Computed values

Formula & Space group & System & Functional & Remark & Result \\
\hline
YbPdTl & P31m & Zn substituting for Tl, 1 in 9 & r²SCAN & doubtful & density of electronic states g(E) within roughly 0.4 eV on either side of the Fermi level 3.751 states/eV per atom \\
RbNaO & P4/nmm & (100) surface, 4.0 Å film & WC & - & theoretical Eg^dir 0.907 eV \\
CaAuBiSe3 (010) & P21/m & 8.1 Å thick & GGA-PBEsol & - & E_surf 0.50 J m-2 \\
Co8P8Te5Se3 & P1 & - & SevenNet-0 (machine-learned potential) & - & formation energy from the elements -0.40 eV atom⁻¹ \\
Ta3B4 & Immm & In replacing Ta (7-fold site), 6.67% In-doped & HISS & - & density of electronic states g(E) within roughly 0.4 eV on either side of the Fermi level 0.197 states/eV per atom \\
half-Heusler HfRhAs & - & - & HSE06 & - & theoretical VBM–CBM gap 1.10 eV \\
Pd3In & Pm-3m & Cu replacing In, 25% Cu-doped & LDA & - & density of electronic states g(E) within roughly 0.4 eV on either side of the Fermi level 0.892 states/eV per atom \\
BaAuAgGe2 (100) & I-4m2 & 4.6 Å thick & r²SCAN & - & average nearest-neighbor distance 2.696 angstrom; film thickness measured between the outermost atomic centers 2.840 angstrom; minimum interatomic distance 2.500 angstrom \\
WVO4 & Pmn21 & - & rev-vdW-DF2+U & - & density of electronic states g(E) within roughly 0.4 eV on either side of the Fermi level 0.261 states/eV per atom; spin polarisation of the electronic states near the Fermi level 13.07 %; maximum site-projected spin moment 1.764 μB \\
plumbous oxide & I4/m & neutral Pb interstitial, 24-site supercell, μ_Pb at the Pb-rich limit & rVV10 & - & formation energy 1.28 eV \\
B4AlSbP2As2 & Imm2 & - & GGA-PBEsol & - & theoretical VBM–CBM gap 0.00 eV \\
TaWN & P4/nmm & - & r2SCAN+SOC & - & volume per atom 12.4 A^3/atom \\
ZrNi2Si2 & I4/mmm & Au replacing Ni, 1/10 substitution & vdW-DF3-opt1 & - & density of electronic states g(E) within roughly 0.4 eV on either side of the Fermi level 0.564 states/eV per atom \\
Au3Cu2 & - & (001) thin film, t_film ≈ 13 Å, surface ∥ parent {111}_tet, Ag replacing the outermost Au & HSE06 & doubtful & density of electronic states g(E) within roughly 0.2 eV on either side of the Fermi level 0.253 states/eV per atom \\
Cu2Zn3 & Fdd2 & neutral interstitial C, 30-atom supercell & r²SCAN & - & density of electronic states g(E) within roughly 0.4 eV on either side of the Fermi level 0.211 states/eV per atom \\
InAlBi2 (110) & I-42d & 9.3 Å thick & HSE06 & - & electron affinity (EA) 3.60 eV \\
BaSrLa2Co4O10 & I4/mmm & - & SevenNet-l3i5 (machine-learned potential) & - & compression modulus 121 GPa \\
Ag3Cu3Pt & Cmcm & - & MACE-MPA-0 (machine-learned potential) & - & polycrystalline transverse sound velocity 1.760 km/s; Debye temperature from elastic constants 238.4 K \\
InGa5P6 & P2 & neutral Ga monovacancy (site 3 of 3), 24-atom supercell & LDA & - & theoretical largest Eg near the Fermi energy 1.046 eV; theoretical occupied-unoccupied gap 0.000 eV \\
Si4C & Imm2 & neutral Si monovacancy (site 5 of 5), 30-atom supercell & r²SCAN & - & density of electronic states g(E) within roughly 0.4 eV on either side of the Fermi level 0.136 states/eV per atom \\
HfSeH2 & R-3m & neutral Hf monovacancy, 32-atom cell, μi = μi(pure element) & r2SCAN+D3(BJ) & - & formation energy 6.48 eV \\
Ba2ScIrO6 & Fm-3m & neutral Sc interstitial, 30-atom supercell & r²SCAN & - & greatest distance moved by any host atom 2.352 angstrom \\
Rh3Cu & I4/mmm & - & PBEsol+DMFT & - & maximum long-time d-shell magnetic moment in the paramagnetic phase 0.130 μB; largest equal-time local magnetic moment of any d shell 1.289 μB \\
Pt2SSe3 & - & 2D sheet & HSE06 & - & theoretical largest Eg near the Fermi energy 2.023 eV; theoretical occupied-unoccupied gap 2.023 eV \\